Calculated properties

At the r2SCAN+rVV10 level, wurtzite CdTe (space group P63mc) shows a magnetic moment of 0.0 μB/atom.
According to r2SCAN+rVV10, SnGeSi2As4 (space group C2/m) has a magnetic moment of 0.0 μB/atom.
At the r2SCAN+rVV10 level, BaPa2Re2N8 (space group Pmma) (remark: the magnetic order is undecided) shows a magnetic moment of 0.0 μB/atom.
According to r2SCAN, HfTi2Ir5 (space group Amm2) has a magnetic moment of 0.0 μB/atom.